cubic MgSe(100)/orthorhombic Ca2Ge(001)
functional: r2SCAN+rVV10 with HSE06 band edges
VBO (MgSe − Ca2Ge): -2.14 eV
CBO (MgSe − Ca2Ge): -0.29 eV

orthorhombic HfGeTe4(010)/orthorhombic CsO(011)
functional: r2SCAN+rVV10 with HSE06 band edges
VBO (HfGeTe4 − CsO): 0.47 eV
CBO (HfGeTe4 − CsO): -2.10 eV

P42/mnm MgF2(101) on Pnma MgB4(001)
functional: r2SCAN+rVV10 with HSE06 band edges
VBO (MgF2 − MgB4): -7.11 eV
CBO (MgF2 − MgB4): 1.85 eV

P-62m SrP(10-10) on P21/c ZrO2(111)
functional: r2SCAN+rVV10 with HSE06 band edges
VBO (SrP − ZrO2): 3.05 eV
CBO (SrP − ZrO2): -1.02 eV

hexagonal CuScO2(10-10)/monoclinic ScAl3N4(010) [wurtzite (11-20)]
functional: r2SCAN+rVV10 with HSE06 band edges
VBO (CuScO2 − ScAl3N4): 0.04 eV
CBO (CuScO2 − ScAl3N4): -1.35 eV

rhombohedral KYS2(0001)/tetragonal YVO4(100)
functional: r2SCAN+rVV10 with HSE06 band edges
VBO (KYS2 − YVO4): 3.71 eV
CBO (KYS2 − YVO4): 2.51 eV

orthorhombic RuAs2(010)/orthorhombic MgB4(001)
functional: r2SCAN+rVV10 with HSE06 band edges
VBO (RuAs2 − MgB4): -1.28 eV
CBO (RuAs2 − MgB4): -0.96 eV

tetragonal AlInAs2(001) [zincblende (100)]/tetragonal CdGeAs2(100), coincidence cell 4
functional: r2SCAN+rVV10
remark: not checked against measurements
VBO (AlInAs2 − CdGeAs2): -0.26 eV
CBO (AlInAs2 − CdGeAs2): 0.75 eV

tetragonal CdZnTe2(100) [zincblende (110)]/cubic K2Pt(110)
functional: r2SCAN+rVV10 with HSE06 band edges
VBO (CdZnTe2 − K2Pt): 0.42 eV
CBO (CdZnTe2 − K2Pt): 0.13 eV

tetragonal Cu2CdGeTe4(001)/tetragonal InGaSb2(001) [zincblende (100)]
functional: r2SCAN+rVV10 with HSE06 band edges
VBO (Cu2CdGeTe4 − InGaSb2): -0.66 eV
CBO (Cu2CdGeTe4 − InGaSb2): -0.25 eV

trigonal Ge2As2Te5(0001)/orthorhombic TlI(010)
functional: r2SCAN+rVV10 with HSE06 band edges
VBO (Ge2As2Te5 − TlI): 0.80 eV

tetragonal Ga2AsP(100) [zincblende (110)]/tetragonal AlInP2(112) [zincblende (110)], coincidence cell 3
functional: r2SCAN+rVV10
remark: not checked against measurements
VBO (Ga2AsP − AlInP2): 0.42 eV
CBO (Ga2AsP − AlInP2): 0.01 eV

P63/mmc MoS2(0001) on P42/mnm SnO2(101)
functional: r2SCAN+rVV10 with HSE06 band edges
VBO (MoS2 − SnO2): 2.31 eV
CBO (MoS2 − SnO2): 0.91 eV

hexagonal MoTe2(0001)/trigonal Li2CeN2(0001)
functional: r2SCAN+rVV10 with HSE06 band edges
VBO (MoTe2 − Li2CeN2): -0.44 eV
CBO (MoTe2 − Li2CeN2): -1.91 eV

I4/mmm Ca4Bi2O(001) on F-43m AlAs(110)
functional: r2SCAN+rVV10 with HSE06 band edges
VBO (Ca4Bi2O − AlAs): 1.44 eV
CBO (Ca4Bi2O − AlAs): 0.38 eV

cubic SrN2O6(100)/tetragonal SnO(001)
functional: r2SCAN+rVV10 with HSE06 band edges
VBO (SrN2O6 − SnO): -4.88 eV
CBO (SrN2O6 − SnO): 0.65 eV

InSe(0001) [P63/mmc]/trigonal Te(10-10)
functional: r2SCAN+rVV10 with HSE06 band edges
VBO (InSe − Te): -0.96 eV
CBO (InSe − Te): -0.25 eV

Fd-3m Ge(100) on I-42d ZnSiAs2(100), fit 3
functional: r2SCAN+rVV10
remark: this method missed its lab check
VBO (Ge − ZnSiAs2): 0.80 eV
CBO (Ge − ZnSiAs2): -0.16 eV

orthorhombic Bi2TeO6(010)/tetragonal ZrO2(100)
functional: r2SCAN+rVV10 with HSE06 band edges
VBO (Bi2TeO6 − ZrO2): 0.83 eV
CBO (Bi2TeO6 − ZrO2): -1.90 eV

orthorhombic Ag3AsS4(110)/orthorhombic AgCd2GaS4(110)
functional: r2SCAN+rVV10 with HSE06 band edges
VBO (Ag3AsS4 − AgCd2GaS4): 0.14 eV
CBO (Ag3AsS4 − AgCd2GaS4): -0.49 eV

tetragonal AlInP2(112) [zincblende (110)]/cubic Ge(110), coincidence cell 2
functional: r2SCAN+rVV10 with dielectric-dependent hybrid r2SCAN band edges
remark: not checked against measurements
VBO (AlInP2 − Ge): -1.32 eV
CBO (AlInP2 − Ge): 0.44 eV

rhombohedral GeTe(11-20)/monoclinic Bi2Ti4O11(201)
functional: r2SCAN+rVV10 with HSE06 band edges
VBO (GeTe − Bi2Ti4O11): 3.23 eV
CBO (GeTe − Bi2Ti4O11): 0.38 eV

cubic CuCl(110)/cubic BeSe(110)
functional: r2SCAN+rVV10 with HSE06 band edges
remark: this method missed its lab check
VBO (CuCl − BeSe): -0.04 eV
CBO (CuCl − BeSe): -1.02 eV

P-4m2 AlInAs2(100) [zincblende (110)] on P4mm PbTiO3(100)
functional: r2SCAN+rVV10 with HSE06 band edges
VBO (AlInAs2 − PbTiO3): 1.86 eV
CBO (AlInAs2 − PbTiO3): 0.41 eV

Pa-3 ZnSe2(110) on Fd-3m C(110)
functional: r2SCAN+rVV10 with HSE06 band edges
VBO (ZnSe2 − C): 1.16 eV
CBO (ZnSe2 − C): -2.50 eV

cubic SrTiO3(100)/cubic GaAs(100), coincidence cell 2
functional: r2SCAN+rVV10 with HSE06 band edges
remark: this method missed its lab check
VBO (SrTiO3 − GaAs): -2.67 eV
CBO (SrTiO3 − GaAs): -0.64 eV
observed: the interface of GaAs with SrTiO3: conduction band offset = 0.6 eV (in size, film, oxide grown by MBE, XPS); the interface of SrTiO3 with GaAs: valence band offset = 2.5 eV (GaAs's edge is the higher)

cubic SrSe(100)/cubic Lu2Ti2O7(100)
functional: r2SCAN+rVV10 with HSE06 band edges
VBO (SrSe − Lu2Ti2O7): 1.44 eV
CBO (SrSe − Lu2Ti2O7): 0.11 eV

tetragonal Ba2HfS4(001)/cubic K2Te(111)
functional: r2SCAN+rVV10 with HSE06 band edges
VBO (Ba2HfS4 − K2Te): 0.02 eV
CBO (Ba2HfS4 − K2Te): -1.14 eV

tetragonal BaSe3(001)/cubic LaAlO3(100)
functional: r2SCAN+rVV10 with HSE06 band edges
VBO (BaSe3 − LaAlO3): 1.59 eV
CBO (BaSe3 − LaAlO3): -1.42 eV

P-4m2 AlGaAs2(100) [zincblende (110)] on P63/mmc MgMoN2(10-12)
functional: r2SCAN+rVV10 with HSE06 band edges
VBO (AlGaAs2 − MgMoN2): -0.47 eV
CBO (AlGaAs2 − MgMoN2): 0.00 eV

tetragonal Si3Ge(112) [diamond structure (110)]/cubic AlP(110)
functional: r2SCAN+rVV10
remark: not checked against measurements
VBO (Si3Ge − AlP): 1.31 eV
CBO (Si3Ge − AlP): -0.11 eV

cubic ScNiBi(110)/cubic C(110)
functional: r2SCAN+rVV10 with HSE06 band edges
VBO (ScNiBi − C): 1.13 eV
CBO (ScNiBi − C): -3.97 eV